| crystal | symmetry | case | theory | remark | result |
|---|---|---|---|---|---|
| reaction AlH(Me-amd)* → Al(Me-amd)* + H* on Ni(111) | - | Me-amd: N,N'-dimethylacetamidinate | optB88-vdW//rev-vdW-DF2 | this method puts whole depositions too far uphill | ΔE of reaction with adsorbates at infinite separation -0.65 eV |
| [Ru(C₃H₃O₄)(H₂O)₄]⁺(aq) | - | octahedral, singlet, ligand bound by 2 carboxyl O, protonated at carboxyl O; ligand, in any protonation state: malonate | ωB97M-V/SMD//B3LYP-D4 with 12 explicit outer waters | - | total intrinsic atomic orbital (IAO) charge on the outer waters 0.40 e |
| reaction dmap* → CH3CHCH2N(CH3)CH3* + O* on Al/Cu-terminated θ-CuAl2(101) | - | dmap: 1-dimethylamino-2-propoxide | optB88-vdW//rev-vdW-DF2 | the same calculation in rev-vdW-DF2 missed its lab check; the barrier may be too low, as DFT didn't follow the whole path | activation energy from the adsorbed reactant 1.12 eV |
| Nb₂N | P3̄1m | vacancy-assisted Au migration, on the Nb sublattice, in a pair with one Nb vacancy | PBEsol on r²SCAN geometries | not checked against measurements; activation energies built on it missed their lab check | migration barrier within the (001) plane 3.48 eV; upper bound on the barrier to 3D long-range migration, E_m 3.65 eV; energy of the highest solute–vacancy exchange transition state above the lowest-energy solute–vacancy pair 0.81 eV |